Compound; Symmetry; System; Functional; Remark; Result
loss of one H atom from adsorbed HCOOH to the Rh(111) surface, leaving HCOO* and H*; -; -; rev-vdW-DF2; -; "breaking O-H bond distance at the TS 1.58 Å; transition-state imaginary-mode wavenumber with immobile slab atoms, sign dropped 332 cm⁻¹; Bader charge on the adsorbate in the transition state (net) -0.41 e; zero-point energy contribution to the forward activation barrier -0.20 eV"
GaN; P6₃mc; ordered alloy with In substituting for 1 of 6 Ga atoms, wurtzite-type, uncharged Ga₅InN₆ cell in space group P31m, under pure shear stress along [1̄21̄0] on (101̄0), remaining stresses relaxed; RPBE; -; "Cauchy shear stress at 21% shear strain 14.8 GPa; Cauchy shear stress at 24.5% shear strain 15.8 GPa; Cauchy shear stress at 28% shear strain 16.1 GPa; Cauchy shear stress at 31.5% shear strain 15.8 GPa"
the aqueous equilibrium [Ga(HO2)(H2O)5]²⁺ + HO2⁻ ⇌ [Ga(HO2)2(H2O)4]⁺ + H2O; -; ligand, in any protonation state: peroxide; PBE0-D3(BJ)/SMD//B3LYP-D4 with no outer waters; "the same calculation in ωB97M-V/SMD missed its lab check; the method's mean absolute error on like measurements is 8.8 log units"; log K for binding at 25 °C 17.3
amorphous InGaZnO₄ surface with 6.9 OH groups per square nanometer; -; reaction O-H* + AlMe2(OiPr) → O-AlMe(OiPr)* + CH4 (first ligand exchange), 1.16 nm² supercell; r²SCAN+rVV10; "not checked against measurements; includes a rearrangement of the surface; one patch of a glass that a learned potential made"; reactant adsorption energy (negative if bound) -3.03 eV